Simulation summary

We ran HSE06 hybrid DFT on RbNaZnO2 in I4mm and found that its calculated direct band gap is 3.099 eV.

We ran DD-RSH-CAM on HgCN2 in P21/c (-1.2% uniaxial strain along [001]) and found that its calculated direct band gap is 4.179 eV.